compound	symmetry	theory	volume per atom [A^3/atom]
AgMgAlO3	R3m	r2SCAN	10.8